{"compound": "Ag₂SiF₆", "space_group": "Fm-3m, cubic", "method": "PBEsol+D3", "bulk modulus K [GPa]": 57}
{"compound": "Ga2AlAs2Sb", "space_group": "I-4m2", "method": "GGA-PBE", "bulk modulus K [GPa]": 57}
{"compound": "TiMoS4", "space_group": "P-6m2", "method": "GFN1-xTB (tight binding)", "remark": "doubtful: it relaxed to a cell whose proportions differ from the given one's by over 8%", "bulk modulus K [GPa]": 54}
{"compound": "MgMnTe₂ (magnesium manganese telluride)", "space_group": "P-4m2, tetragonal", "method": "PET-OMat-S (machine-learned potential)", "bulk modulus K [GPa]": 37}
{"compound": "TaW₂Ge₃Si₃", "space_group": "I4mm, tetragonal", "method": "PET-OMat-S (machine-learned potential)", "bulk modulus K [GPa]": 179}
{"compound": "intermetallic Co₂PtPd", "space_group": "P4mm, tetragonal", "method": "EAM (force field)", "bulk modulus K [GPa]": 209}
{"compound": "rock-salt LiCl", "space_group": "Fm-3m", "method": "GGA-PBEsol", "bulk modulus K [GPa]": 35, "expt.": "bulk modulus 28.73 GPa (rock salt, 300 K, adiabatic, ultrasonic pulse)"}
{"compound": "TiSSe", "space_group": "P-3m1", "method": "rev-vdW-DF2", "bulk modulus K [GPa]": 42}